Calculated properties

LaNi2SnP (P4/nmm), (100) facet, film 4.3 angstroms in thickness
functional: r2SCAN meta-GGA
surface energy per unit area: 1.04 J m-2

Nb2Fe (I4/mmm), (100) surface, 7.8 Å film
functional: r2SCAN+rVV10
remark: doubtful: it includes the strain energy of another functional's geometry
surface energy per unit area: 2.83 J m-2

Pt2ZnGe2 (P-3m1), (10-10) facet, film 11.2 angstroms in thickness
functional: r2SCAN meta-GGA
surface energy per unit area: 1.13 J m-2

Cd4ZnS5 (R3m), (11-20) facet, film 8.1 angstroms in thickness
functional: PET-OMat-S+D3(BJ) (machine-learned potential)
surface energy per unit area: 0.53 J m-2

Mg2HgZnSe4 (I-42m), (100) facet, film 11.9 angstroms in thickness
functional: PET-OMat-S+D3(BJ) (machine-learned potential)
surface energy per unit area: 0.87 J m-2

SrAuCuGe2 (I-4m2), (100) facet, film 10.9 angstroms in thickness
functional: HSE06 hybrid DFT
remark: doubtful: it includes the strain energy of another functional's geometry
surface energy per unit area: 0.94 J m-2

HgZnTe2 (Pna21), (010) facet, film 8.9 angstroms in thickness
functional: DFT (PBEsol)
surface energy per unit area: 0.21 J m-2

ZrHgS2 (C2/c), (100) facet, film 12.4 angstroms in thickness
functional: DFT (PBEsol)
surface energy per unit area: 0.36 J m-2